Q: What does r2SCAN give for Hf4NiPd7Zn4 in P-43m, #215?
A: The theoretical band-gap energy is 0.00 eV.

Q: What does r2SCAN give for BaRuO3 (barium ruthenate) in P63mc, #186 (-1.5% biaxial strain in the (10-10) plane)?
A: The theoretical band-gap energy is 0.00 eV.

Task: estimate the HSE06 result for InB2NSb2 in Cm, #8.
Answer: theoretical band-gap energy 0.00 eV

Q: What does PBEsol+D3(BJ) give for Bi2Te3 in R-3c?
A: The theoretical band-gap energy is 0.33 eV.
In experiments on Bi2Te3 (phase not stated), the band gap is 0.15 eV (approximate value).

Task: estimate the DSH result for C10H6S2 in P-1, #2.
Answer: theoretical band-gap energy 4.52 eV

Q: What does LDA give for PuRh3 in Pm-3m?
A: The theoretical band-gap energy is 0.00 eV.
Experimentally, it has a band gap of 0 eV (AuCu3 type, metallic, no gap).

Q: What does r2SCAN give for CuAlO2 (cuprous aluminate) in Pna21, #33?
A: The theoretical band-gap energy is 0.78 eV.

Q: What does r2SCAN give for monoclinic scandium oxyfluoride in P21/c, #14 (-1% biaxial strain in the (001) plane)?
A: The theoretical band-gap energy is 5.05 eV.

Q: What does HSE06 give for Y2RuZnC in P4/mmm, #123 (+2% biaxial strain in the (100) plane)?
A: The theoretical band-gap energy is 0.00 eV.

Task: estimate the r2SCAN+rVV10 result for K2CdSiTe4 in Fmm2, #42 (+0.75% biaxial strain in the (010) plane).
Answer: theoretical band-gap energy 0.91 eV

Task: estimate the LC-ωPBE result for Sc2O3 (scandia) in P63/mmc, #194.
Answer: theoretical band-gap energy 10.20 eV
Measurements on Sc2O3 (Ia-3) find a band gap of 5.7 eV.

Q: What does HSE06 give for CsRbSn2O3 in R-3m, #166 (+2.4% shear strain between [1-100] and [0001])?
A: The theoretical band-gap energy is 1.82 eV.

Q: What does TASK give for Cd7Se5Te2 in R3m, #160?
A: The theoretical band-gap energy is 1.36 eV.

Q: What does HSE06 give for FeCu in P4/mmm?
A: The theoretical band-gap energy is 0.00 eV.

Q: What does r2SCAN give for C4Si in R3m, #160 (+2.4% uniaxial strain along [0001], other dimensions held)?
A: The theoretical band-gap energy is 1.47 eV.

Q: What does r2SCAN give for Ca3MgO12 in C2, #5?
A: The theoretical band-gap energy is 3.13 eV.

Task: estimate the M06-SX result for Ag3NO3Se in R3c, #161 (+1.5% uniaxial strain along [1-100], other dimensions held).
Answer: theoretical band-gap energy 2.17 eV

Task: estimate the HSE06 result for NiZrO3 in R-3.
Answer: theoretical band-gap energy 4.73 eV

Q: What does HSE06+D3 give for RuO4 (ruthenium tetroxide) in C2/c, #15 (at 1 GPa)?
A: The theoretical band-gap energy is 3.78 eV.

Task: estimate the HSE06 result for HfRuBr6 in P-31m, #162.
Answer: theoretical band-gap energy 2.73 eV

Q: What does mBJ give for LaAlOSe2 in P4/nmm?
A: The theoretical band-gap energy is 2.06 eV.

Task: estimate the SCAN result for purple plague (AuAl2) in Fm-3m (-1% biaxial strain in the (111) plane).
Answer: theoretical band-gap energy 0.00 eV
In experiments on unstrained AuAl2 (Fm-3m), the band gap is 0 eV (a metal, no gap).

Q: What does OFR2 give for W3GaC2 in P63/mmc, #194 (at 16 GPa)?
A: The theoretical band-gap energy is 0.00 eV.

Q: What does HSE06 give for SiO2 (silica) in P1, #1?
A: The theoretical band-gap energy is 7.57 eV.
Experimentally, SiO2 (phase not stated) has a band gap of 8.6 eV (bulk).